Simulation summary

monoclinic Y2MgHfO6 (space group P21/c) was studied in r²SCAN+SOC, where its r2SCAN gap with the coupling equals 5.31 eV.
Within r²SCAN+SOC, orthorhombic magnesium hydroxide fluoride (space group Pnma) is found to have a r2SCAN gap with the coupling of 5.73 eV.
tetragonal AgCuIn2Te4 (space group I-42m) was studied in r²SCAN+SOC, where its r2SCAN gap with the coupling equals 0.09 eV.
rhombohedral Mg4SnGe (space group R-3m) was studied in r²SCAN+SOC, where its r2SCAN gap with the coupling equals 0.07 eV.
In experiments on MgSe (zinc blende, F-43m), the band gap is 4.05 eV (300 K). MgSe (space group R-3m) was studied in r²SCAN+SOC, where its r2SCAN gap with the coupling equals 2.98 eV.
Within r²SCAN+SOC, monoclinic Sr6AsN2I3 (space group C2/m) is found to have a r2SCAN gap with the coupling of 2.06 eV.
Within r²SCAN+SOC, rhombohedral Na2LiBiBr6 (space group R3) is found to have a r2SCAN gap with the coupling of 2.83 eV.
Within r²SCAN+SOC, K4TlBr5 (space group Immm) is found to have a r2SCAN gap with the coupling of 3.54 eV.
SnSbO2Br (space group Cmcm) was studied in r²SCAN+SOC, where its r2SCAN gap with the coupling equals 1.76 eV.
orthorhombic CaScGa (space group Pnma) was studied in r²SCAN+SOC, where its r2SCAN gap with the coupling equals 0.29 eV.
Within r²SCAN+SOC, orthorhombic Fr2Cu2HfSe4 (space group C222) is found to have a r2SCAN gap with the coupling of 2.05 eV.
Within r²SCAN+SOC, rhombohedral Ca3Rh2(SeO3)6 (space group R-3c) is found to have a r2SCAN gap with the coupling of 2.14 eV.
Within r²SCAN+SOC, triclinic C14H24LiP (space group P-1) is found to have a r2SCAN gap with the coupling of 4.54 eV.
Within r²SCAN+SOC, tetragonal Cu4ZrTe4 (space group I-42m) is found to have a r2SCAN gap with the coupling of 1.26 eV.
Within r²SCAN+SOC, C5H6N4 (space group P-1) is found to have a r2SCAN gap with the coupling of 3.07 eV.
triclinic NaP15 (space group P-1) was studied in r²SCAN+SOC, where its r2SCAN gap with the coupling equals 1.55 eV.
Within r²SCAN+SOC, orthorhombic strontium monouranate is found to have a r2SCAN gap with the coupling of 1.84 eV.
Within r²SCAN+SOC, tetragonal NaCuIn2Se4 (space group I-4) is found to have a r2SCAN gap with the coupling of 0.59 eV.
monoclinic C8H6N2O3 (space group P21/c) was studied in r²SCAN+SOC, where its r2SCAN gap with the coupling equals 2.02 eV.
Within r²SCAN+SOC, tetragonal Rb2US4 (space group I4/mmm) is found to have a r2SCAN gap with the coupling of 0.32 eV.
Within r²SCAN+SOC, monoclinic FrSrAsO4 (space group P21/m) is found to have a r2SCAN gap with the coupling of 4.45 eV.
cubic lanthanum gallium garnet (space group Ia-3d) was studied in r²SCAN+SOC, where its r2SCAN gap with the coupling equals 3.66 eV.
K2Li2PbO4 (space group C2/m) was studied in r²SCAN+SOC, where its r2SCAN gap with the coupling equals 2.20 eV.
Within r²SCAN+SOC, monoclinic HfF4·3H2O (space group P21/c) is found to have a r2SCAN gap with the coupling of 6.78 eV.
Experimentally, In2O3 (bixbyite, Ia-3) has a band gap of 2.93 eV. Within r²SCAN+SOC, In2O3 (space group Pbca) is found to have a r2SCAN gap with the coupling of 1.70 eV.
gamma-lithium boronitride was studied in r²SCAN+SOC, where its r2SCAN gap with the coupling equals 3.85 eV.
Within r²SCAN+SOC, trigonal Cs3PbZn2F9 (space group P-3m1) is found to have a r2SCAN gap with the coupling of 4.06 eV.
rhombohedral FrGeCl3 (space group R3m) was studied in r²SCAN+SOC, where its r2SCAN gap with the coupling equals 2.10 eV.
Within r²SCAN+SOC, RhPoBr (space group C2/m) is found to have a r2SCAN gap with the coupling of 0.57 eV.
Within r²SCAN+SOC, rhombohedral BaMg(SeO4)2 (space group R-3) is found to have a r2SCAN gap with the coupling of 4.62 eV.
orthorhombic Li5CoCl8 (space group Cmmm) was studied in r²SCAN+SOC, where its r2SCAN gap with the coupling equals 2.05 eV.
Within r²SCAN+SOC, Cs2PdSe2 (space group Immm) is found to have a r2SCAN gap with the coupling of 1.09 eV.